crystal, symmetry, system, method, remark, specific surface energy [J/m^2], measured
β-Ge3N4, -, "(0001) surface plane, 6.2 Å film", PBE+D3, doubtful: it includes the strain energy of another functional's geometry, 2.05, -
SrScSn2Si2, Amm2, "(010) surface, 6.4 Å film", GGA-PBEsol, -, 0.75, -
ordered Sc0.5Al0.5N, #166, "(10-10) surface plane, 5.3 Å film", GGA-PBEsol, -, 2.69, -
CuCoAl2, #123, "(110) surface plane, 6.0 Å film", RPBE, doubtful: it includes the strain energy of another functional's geometry, 1.29, -
BaPbSn2O6, #121, "(100) surface plane, 8.8 Å film", GGA-PBEsol, doubtful: it includes the strain energy of another functional's geometry, 1.16, -
PtPdGe2, Pmc21, "(010) surface, 12.3 Å film", r²SCAN, doubtful: it includes the strain energy of another functional's geometry, 1.72, -
ordered PtGe0.5Si0.5, #31, "(100) surface plane, 7.3 Å film", RPBE, doubtful: it includes the strain energy of another functional's geometry, 1.09, -
Sr4As2O, #139, "(100) surface plane, 9.7 Å film", PBE+D4, doubtful: it includes the strain energy of another functional's geometry, 0.73, -
NiAs-type VP, -, "(10-10) surface plane, 13.6 Å film", MS2, doubtful: it includes the strain energy of another functional's geometry, 1.86, -
HfGeN2O, Cc, "(010) surface, 12.5 Å film", TPSS, doubtful: it includes the strain energy of another functional's geometry, 1.38, -
La2Sb, #139, "(100) surface plane, 9.3 Å film", GGA-PBEsol, doubtful: it includes the strain energy of another functional's geometry, 1.02, -
ZnTe, F-43m, "(110) surface, 10.9 Å film", bond-order (force field), -, 0.74, "surface energy 0.56 J/m² ((110) face, fracture energy, fracture experiments)"
wurtzite ZnSe, -, "(10-10) surface plane, 10.4 Å film", PET-OMat-S (machine-learned potential), -, 0.27, "ZnSe (F-43m): surface energy 0.6 J/m² ((110) face, fracture energy, fracture experiments)"
ordered Al0.5In0.5N, #123, "(110) surface plane, 8.8 Å film", MACE-MPA-0 (machine-learned potential), -, 0.47, -
SiO2, C2221, "(110) surface, 8.8 Å film", SCAN, doubtful: it includes the strain energy of another functional's geometry, 1.74, "SiO2 (amorphous): mean surface energy 0.26 J/m² (296 K, total surface energy (enthalpy), heat of solution)"
BaZrO3, #140, "(100) surface plane, 6.0 Å film", r²SCAN, -, 1.12, -
orthorhombic InS, -, "(010) surface plane, 21.4 Å film", r²SCAN, -, 0.97, -
InGaSe3, #161, "(11-20) surface plane, 6.8 Å film", GGA-PBE, -, 0.13, -
NbC, #194, "(0001) surface plane, 11.1 Å film", RPBE, -, 1.63, NbC (Fm-3m): mean surface energy 2.35 J/m²
WC-type TaAs, -, "(11-20) surface plane, 10.1 Å film", PET-OMat-S (machine-learned potential), -, 1.75, -
Mg3H2Cl4, #139, "(100) surface plane, 14.6 Å film", PET-OMat-S (machine-learned potential), -, 0.12, -
ordered Zr0.5Ti0.5FeH, #38, "(010) surface plane, 9.0 Å film", r²SCAN, doubtful: it includes the strain energy of another functional's geometry, 1.48, -
B2NP, R3m, "(11-20) surface, 7.3 Å film", LDA, doubtful: it includes the strain energy of another functional's geometry, 0.91, -
Sr2CaF6, #164, "(11-20) surface plane, 3.9 Å film", PBE+D3, -, 0.72, -